[G₀W₀@HSE06 (with r²SCAN's spin-orbit coupling added)] RbPbNb3WO12 (R3m, no. 160), start: HSE06: smallest direct quasiparticle gap from G0W0 on top of HSE06, including SOC = 4.09 eV, minimum direct gap minus fundamental gap (G0W0 on HSE06, with spin-orbit coupling) = 0.02 eV